Computed values

According to PBEsol, Cu2 Ga1 O4 Sc1 (space group P-6m2, no. 187) ((2+2) SL) has a mass per unit volume of 5.382 g/cm^3, a mean nearest-neighbor separation of 1.885 Å, a unit-cell edge length a of 3.092 Å, a lattice constant c of 22.78 Å, an average distance from Sc to its 6 nearest neighbors of 2.079 Å and an average distance from Ga to its 6 nearest neighbors of 2.032 Å.
According to PBEsol, Hf1 N3 Nb1 Ti1 (space group P3m1, no. 156) has a mass per unit volume of 9.603 g/cm^3, a mean nearest-neighbor separation of 2.164 Å, a unit-cell edge length a of 3.092 Å, a lattice constant c of 7.545 Å and an average distance from Hf to its 6 nearest neighbors of 2.206 Å.